optPBE-vdW predicts that a zinc-on-thallium substitution (ZnTl) (4-fold site) in Tl₄ZrS₄ [C2/m, #12] (1 of 12 replaced) (remark: doubtful: it includes the strain energy of another functional's geometry) has a substitution energy of 0.9 eV.
r2SCAN+rVV10 gives a zirconium-on-tantalum substitution (Zr_Ta) (site 2 of 2) in SrTa₂V₂O₁₁ [Cm, #8] (1 of 4 replaced) a substitution energy of 1.5 eV.
MACE-MPA-0 (machine-learned potential) predicts that Zn substituting for Mg in MgPd4In3 [I4/mmm] (1 in 4) has a substitution energy of 0.7 eV.
optB86b-vdW predicts that a silicon-on-germanium substitution (SiGe) (9-fold site) in Ta₄Pt₅Ge₅ [P1, #1] (1 of 10 replaced) (remark: doubtful: it includes the strain energy of another functional's geometry) has a substitution energy of -0.2 eV.
PBEsol gives Hg substituting for Ga (site 1 of 2) in SrGa4O7 [C2/c] (1 in 8) a substitution energy of 5.5 eV.
r²SCAN gives a bismuth-on-arsenic substitution (BiAs) (site 1 of 2) in MgHfAs₂ [R3m, #160] (1 of 32 replaced) a substitution energy of 1.9 eV.
HSE06 predicts that a chlorine-on-oxygen substitution (ClO) (site 1 of 6) in TaNbO₅ [C2, #5] (1 of 20 replaced) (remark: doubtful: it includes the strain energy of another functional's geometry) has a substitution energy of 4.5 eV.
PBEsol gives a zinc-on-mercury substitution (ZnHg) in Hg₂As₃Br [C2/c, #15] (1 of 12 replaced) a substitution energy of -0.3 eV.
PET-OMat-S+D3(BJ) (machine-learned potential) gives a phosphorus-on-sulfur substitution (PS) (site 1 of 3) in BeLa₃LuS₇ [P6₃, #173] (1 of 14 replaced) a substitution energy of 3.1 eV.
vdW-DF-cx predicts that a thallium-on-potassium substitution (TlK) in KCuO [I4/mmm, #139] (1 of 12 replaced) (remark: doubtful: it includes the strain energy of another functional's geometry) has a substitution energy of 1.6 eV.
PET-OMat-S (machine-learned potential) predicts that Ag substituting for Mg in Mg2Pt6B [Fm-3m] (1 in 8) has a substitution energy of 2.4 eV.
PBEsol gives Au substituting for Ir in Sr2CaLaIr [P4/mmm] (1 in 6) a substitution energy of -0.5 eV.
r²SCAN predicts that a phosphorus-on-selenium substitution (PSe) (next to 6 Sn) in Sn₂GeSeTe₂ [P3m1, #156] (1 of 6 replaced) has a substitution energy of 1.1 eV.
PBEsol gives a gold-on-tin substitution (AuSn) in Ti₅Sn₃ [P6₃/mcm, #193] (1 of 12 replaced) a substitution energy of 0.4 eV.
HSE06 predicts that a copper-on-chromium substitution (CuCr) in WMo₃CrC₅ [Amm2, #38] (1 of 5 replaced) has a substitution energy of 3.0 eV.
HSE06 predicts that Pb substituting for In (7-fold site) in Au5In3 [Cmcm] (1 in 12) has a substitution energy of 0.4 eV.
r2SCAN+rVV10+SOC gives As substituting for P in SrGaP [Pnma] (1 in 8) (remark: doubtful: it includes the strain energy of another functional's geometry) a substitution energy of 0.0 eV.
r²SCAN gives a sodium-on-silicon substitution (NaSi) in orthorhombic PtSi (1 of 16 replaced) a substitution energy of 0.3 eV.
r2SCAN+rVV10 predicts that Ni substituting for Si in Sc5SiS4 [I4/m] (1 in 4) has a substitution energy of 1.1 eV.
PBEsol predicts that a tellurium-on-arsenic substitution (TeAs) (site 1 of 2) in Al₇P₅As₂ [R3m, #160] (1 of 8 replaced) has a substitution energy of 1.0 eV.
vdW-DF3-opt2 gives Sn substituting for Bi in Y2BiO2 [I4/mmm] (1 in 5) (remark: doubtful: it includes the strain energy of another functional's geometry) a substitution energy of 0.5 eV.
PBEsol gives a gallium-on-tin substitution (GaSn) (5-fold site) in Ba₂Pd₄Sn₃Bi [C222, #21] (1 of 9 replaced) a substitution energy of 0.1 eV.
rMS-RPBEl predicts that a cadmium-on-zinc substitution (CdZn) in Zn₂Al₇ [P3̄1m, #162] (1 of 6 replaced) (remark: doubtful: it includes the strain energy of another functional's geometry) has a substitution energy of 0.4 eV.
HSE06 gives a niobium-on-silicon substitution (NbSi) in Ba₃SiO₅ [I4/mcm, #140] (1 of 4 replaced) (remark: doubtful: it includes the strain energy of another functional's geometry) a substitution energy of 3.6 eV.
LDA gives Al substituting for Se (3-fold site) in Bi2Se3O10 [C2/c] (1 in 6) (remark: doubtful: it includes the strain energy of another functional's geometry) a substitution energy of -2.8 eV.
r²SCAN gives a bismuth-on-arsenic substitution (BiAs) in TaAs [I4₁md, #109] (1 of 18 replaced) a substitution energy of 3.1 eV.
PET-OMat-S (machine-learned potential) predicts that a sulfur-on-selenium substitution (SSe) (site 7 of 8) in ordered Hf₀.₅Zr₀.₅SnSe₄ [P3m1, #156] (1 of 32 replaced) (remark: doubtful: it includes the strain energy of another functional's geometry) has a substitution energy of -0.3 eV.
MS1 gives a scandium-on-calcium substitution (ScCa) in a sheet of CaS₂O₆ (1 of 4 replaced) (remark: doubtful: it includes the strain energy of another functional's geometry) a substitution energy of 2.2 eV.
rev-vdW-DF2 gives a lead-on-magnesium substitution (PbMg) in Mg₂Au₉Ag [P4/mmm, #123] (1 of 4 replaced) (remark: doubtful: it includes the strain energy of another functional's geometry) a substitution energy of 2.3 eV.
PBEsol gives Al substituting for Si (4-fold site) in La2Pd4AgSi3 [P-4m2] (1 in 12) a substitution energy of -0.1 eV.
HSE06 predicts that a bromine-on-sulfur substitution (BrS) in ZrPS [C2/m, #12] (1 of 10 replaced) (remark: doubtful: it includes the strain energy of another functional's geometry) has a substitution energy of 0.3 eV.
PBEsol predicts that a ruthenium-on-zirconium substitution (RuZr) (12-fold site) in Zr₅Te₄ [I4/m, #87] (1 of 15 replaced) has a substitution energy of 1.2 eV.